Calculated properties

1. outward diffusion of O at the Sc-terminated ScSi(010) surface, axes c < a < b, the most weakly bound atom of an adsorbed layer of 10.3 O atoms/nm² (6 per cell), with the others left on the surface, from its most stable site 2.15 to 4.3 Å deep to that up to 2.15 Å deep: RPBE on rescaled rev-vdW-DF2 geometries (remark: not checked against measurements; a whole plane shifted sideways, so it may depend on the slab's size; the saddle leads to a state with a displaced host atom) overall energy barrier without zero-point correction 0.62 eV